Fe2Al3Si [Fd-3m]
functional: DFT-r2SCAN
ρ_calc: 4.75 g/cm³
signed distance to the hull of all other phases (positive above): 8 meV per atom
E_coh: 4.38 eV per atom
density of states at the Fermi energy: 0.32 per eV per atom

NaAg3O2 [Ibam]
functional: DFT-r2SCAN
ρ_calc: 6.61 g/cm³
signed distance to the hull of all other phases (positive above): -25 meV per atom
E_coh: 3.13 eV per atom

Fe6Ga2B [Fm-3m]
functional: DFT-r2SCAN
ρ_calc: 7.62 g/cm³
signed distance to the hull of all other phases (positive above): 145 meV per atom
E_coh: 4.45 eV per atom
density of states at the Fermi energy: 0.81 per eV per atom

CoIr3 [I4/mmm]
functional: DFT-PBEsol
ρ_calc: 20.03 g/cm³
signed distance to the hull of all other phases (positive above): 6 meV per atom
density of states at the Fermi energy: 1.21 per eV per atom

Hf6FeGa2 [P-62m]
functional: DFT-r2SCAN
ρ_calc: 12.19 g/cm³
signed distance to the hull of all other phases (positive above): 33 meV per atom
E_coh: 5.71 eV per atom
density of states at the Fermi energy: 1.00 per eV per atom

Ti8ON7 [Fm-3m]
functional: DFT-r2SCAN
ρ_calc: 5.41 g/cm³
signed distance to the hull of all other phases (positive above): 2 meV per atom
E_coh: 6.66 eV per atom
density of states at the Fermi energy: 0.39 per eV per atom

ZrV3C [Pnma]
functional: DFT-r2SCAN
ρ_calc: 6.54 g/cm³
signed distance to the hull of all other phases (positive above): 100 meV per atom
E_coh: 5.78 eV per atom
density of states at the Fermi energy: 0.85 per eV per atom

Mn4Al3 [C2/m]
functional: DFT-r2SCAN
ρ_calc: 4.94 g/cm³
signed distance to the hull of all other phases (positive above): 112 meV per atom
E_coh: 3.56 eV per atom
density of states at the Fermi energy: 0.75 per eV per atom